a free-standing (001) film of 6 cation layers cut from polar orthorhombic (Pca21) HfO2, polar axis c, 1×2 cell, with 2 × (OH⁻ added on the positive face and H⁺ added on the negative face), doped with 1 Ti for Hf per 52 Å² cell, dopants in the outermost cation layer at the polarization's positive face by r2SCAN+rVV10 (remark: this method missed its lab check) -> energy change on moving Ti from the slab centre to this site (negative if favourable) -0.989 eV per Ti
a free-standing (100) film of 6 cation layers cut from polar orthorhombic (Pca21) Hf0.5Zr0.5O2, polar axis c, Hf and Zr in alternate planes, 1×2 cell, bare, doped with 1 Ti for Hf per 51 Å² cell, dopants in the second cation layer at the face with the lower vacuum level before doping by r2SCAN on r2SCAN+rVV10 geometries (remark: the same calculation in r2SCAN+rVV10 missed its lab check; the doped film is only metastable with the dopants in the middle) -> energy change on moving Ti from the slab centre to this site (negative if favourable) -0.011 eV per Ti
unsupported 6-cation-layer ZrO2 (101) slab cleaved from the tetragonal P42/nmc phase, indexed on a 3.6 × 3.6 × 5.2 Å cell, bare, doped with 1 Ti for Zr per 45 Å² cell, dopants in the outermost cation layer by LDA on r2SCAN+rVV10 geometries (remark: the same calculation in r2SCAN+rVV10 missed its lab check) -> energy change on moving Ti from the slab centre to this site (negative if favourable) 0.107 eV per Ti